DFT results

1. loss of CO from Ni(CO)2(PF3) to give Ni(CO)(PF3) in the gas phase: r²SCAN-D4//ωB97X-D3(BJ) (remark: not checked against measurements) BDE at 0 K 1.87 eV
2. the gas-phase dissociative electron attachment e⁻ + Ir(O)H2 → IrH2 + O⁻: CCSD(T)//ωB97X-D3(BJ) (remark: not checked against measurements; some of this molecule's thresholds have a large triples correction) Eth (thermochemical, 0 K) 3.12 eV
3. rutile titanium dioxide (P42/mnm), V(O), charge +1, spin 1/2, about Cs symmetry, nucleus: Ti with 5 O at 1.75 to 1.98 Å, 2.84 Å from the atom with the most spin: DD-PBE0 on HSE06 geometries (remark: not checked against measurements; the defect's images may have set the spin's place; its structure isn't quite that of the measured centre) quadrupole coupling constant eQV_zz/h for titanium-47 48.5 MHz
4. t-Hf0.5Zr0.5O2 (space group P42/nmc) with 3.12% Ge on cation sites and 1.56% uncompensated V_O per O site, stress-free, Zr16Hf15GeO63 SQS supercell, one configuration: r²SCAN+rVV10 (remark: not checked against measurements; the tetragonal cell is distorted, and is tetragonal only on average; the atoms moved further after the cell was relaxed, which leaves some stress) isotropic aggregate bulk modulus, (KV + KR)/2 207 GPa, shear modulus G (VRH) 71 GPa
5. reaction of the H2F3⁻ anion with Si(OSiH3)2F–OSiH3 (model compound for SiO2) that cleaves the Si–O linkage in water, with 3 extra explicit water molecules and 1 M etchant, via an associative route: ωB97M-V/C-PCM//B3LYP-D4 (remark: this method missed its lab check) ΔG‡ at 25 °C (maximum rise in G from the reactants or any prior minimum) 58.8 kJ mol⁻¹, decadic logarithm of the Eyring–Polanyi rate per bond in s⁻¹ at 25 °C with etchant at 1 mol dm⁻³ 2.5
6. In-Zn-O in the amorphous phase (In:Zn at. ratio 1:1), In atom (neighbours O at 2.14, 2.17, 2.19, 2.21, 2.22 and 2.35 Å; nearest metal Zn at 2.91 Å; 4.28 Å from the defect) at interstitial H (charge 0; as H on metal; nearest metals Zn at 1.7 Å, In at 2.1 Å, In at 2.4 Å, In at 3.0 Å and In at 3.3 Å): LAK on r²SCAN geometries (remark: a learned potential made the glass; the structure isn't a minimum in HSE06; the isotropic part lacks core polarization; this form is never the stable one in HSE06) a_iso(¹¹⁵In) -49.4 MHz, principal ¹¹⁵In hyperfine coupling constant of least magnitude -46.2 MHz, principal hyperfine parameter Aii of ¹¹⁵In (second largest in magnitude) -50.8 MHz, largest-magnitude principal value of the ¹¹⁵In hyperfine tensor -51.3 MHz
7. oxygen vacancy with 2 incorporated fluorine atoms near the interface of amorphous Al2O3 on amorphous InGaZn4O7, 0.2 Å from interface 1 on the amorphous Al2O3 side: HISS (remark: one site in one model; a nearby site is lower; a lower state of another sort isn't counted; a lower structure may be missing; not checked against measurements) Eb relative to 2 free F atoms (positive if bound), at fixed charge q = +2 6.02 eV, energy released on binding 2 free F atoms, for EF = E_VBM of amorphous InGaZn4O7 6.02 eV, energy released on binding 2 free F atoms, for EF at mid-gap of amorphous InGaZn4O7 7.23 eV
8. Al(CH3)2Cl(a) → Al(CH3)2(a) + Cl(a) on the Mo(111) facet: harmonic transition-state theory on r²SCAN+rVV10//rev-vdW-DF2 (remark: the same calculation in rev-vdW-DF2 missed its lab check on barriers) log10 of the forward rate constant in s⁻¹ at 200 °C 9.4, log10 of the forward rate constant in s⁻¹ at 300 °C 9.9, log10 of the forward rate constant in s⁻¹ at 400 °C 10.3, 300 °C reverse rate constant per site at unit coverages, log10(k/s⁻¹) 8.5, log10 of the fraction of gas-phase collisions with the surface that lead to reaction at 300 °C 0.0
9. Ru(0001) with O adatoms occupying one in four hcp hollows in a (2×2) array, reaction TiCl4 → TiCl3* + Cl* (dissociative adsorption), slab model with a 1.01 nm² lateral cell: r²SCAN+rVV10 (remark: this method missed its lab check on barriers; the saddle may be that of another motion) forward reaction barrier from the adsorbed state 0.30 eV, transition-state energy relative to the separated reactants -2.53 eV, ΔE‡_rev 0.14 eV
10. bare Cu(111), pentakis(dimethylamido)tantalum adsorbed on a full inhibitor layer of butanethiol (bound by BuSH → C4H9S* + ½ H2; 6.1 per nm²), 1.48 nm² cell: r²SCAN+rVV10 smallest adsorbate–inhibitor H–H separation 2.27 Å, elevation of the precursor's Ta above the highest non-hydrogen atom of the undisturbed layer 4.7 Å, q_Bader of the adsorbed molecule 0.00 e
11. a-MoO3 with 4.1 OH/nm² (Mo native oxide model), reaction [C4H9S]* + MoO2Cl2 → Cl* + [C4H9S]MoO2Cl at a full inhibitor layer of butanethiol (bound by BuSH + OH* → C4H9S* + H2O; 4.1 per nm²), less one molecule per cell,, 1.46 nm² of surface per supercell: HSE06-D3(BJ)//r²SCAN+rVV10 (remark: not checked against measurements; its electronic state is in doubt; one patch of a glass that a learned potential made) reaction energy from the separated reactants to the separated products -0.16 eV
12. bridged organosilica glass (SiCOH) with 25% CH2 and 75% O bridges (simulated as Si32C16O48H32), one N2 molecule, at rest in the lowest-energy site of one cell, centered 2.7 Å from the nearest atom of the pristine glass, shortest contact N–H 2.58 Å: r²SCAN+rVV10 (remark: the glass is a bond-switching model) harmonic vibrational frequency of the guest's highest mode with the glass atoms frozen 2490 cm⁻¹, 2nd highest harmonic vibrational wavenumber of the guest in the rigid glass 110 cm⁻¹, 3rd highest guest harmonic frequency in the frozen-host approximation 90 cm⁻¹, rigid-host harmonic frequency ω of guest mode 4 (in descending order of frequency) 80 cm⁻¹, rigid-host harmonic frequency ω of guest mode 5 (in descending order of frequency) 70 cm⁻¹, rigid-host harmonic frequency ω of guest mode 6 (in descending order of frequency) 50 cm⁻¹
13. polar orthorhombic (Pca21) HfO2 with Al on 12.5% of the cation sites and compensating vacancies on 3.12% of the O sites, with the dopants filling adjacent cation planes in turn, normal to the polar phase's b axis, stress-free, Hf28Al4O62 cell, lowest unconstrained path found for polarization reversal in 32 formula units: r²SCAN+rVV10 transition-state volume per cation 32.68 Å3, calculated bandgap energy (at the transition state) 4.47 eV
14. otherwise clean Si(001)-2×1 with one C atom replacing the atom at the nearest equivalent top site not bonded to the site, reaction SiH2* → SiH* + H* (decomposition of an adsorbed fragment; the group's H moves to a surface Si atom that is bonded to its site) bridging neighbouring atoms of two dimers in one row (Si and Si), slab model with a 2.36 nm² lateral cell: rev-vdW-DF2//r²SCAN+rVV10 (remark: not checked against measurements; a state with two lone dangling bonds may have a lower, spin-polarized form) reaction energy, E(products) − E(reactants) -0.13 eV
15. the reaction AlH2(N(CH3)3)* → AlH(N(CH3)3)* + H* on Al-terminated Al3Ta(110): r²SCAN+rVV10//rev-vdW-DF2 (remark: this method puts whole depositions too far uphill) reaction energy for separately adsorbed reactants and products 0.71 eV
16. bare monoclinic HfO2(001), F atom (bonded to Hf of the surface; accepting an H bond from O) of reacted HF (split into F (on Hf) and H (on O)), coverage 0.95 per nm²: r²SCAN+rVV10 (remark: the surface is metastable, as it has a lower form; other products may be lower) bond length between adsorbate F and surface Hf 1.95 Å, acceptor···H separation in the H bond accepted from O–H 1.94 Å, height along the surface normal, measured from the adsorbate-free slab's topmost heavy atom 0.5 Å